Calculations on a (001) slab of Au-Cu compound AuCu2 in I41/amd (5.7 Å film) with HSE06 (remark: doubtful: it includes the strain energy of another functional's geometry) yield an E_surf of 1.07 J/m².
Calculations on a (110) slab of V-Au compound VAu8 in I4/mmm (18.5 Å film) with PBEsol (remark: not the ground state) yield an E_surf of 1.06 J/m².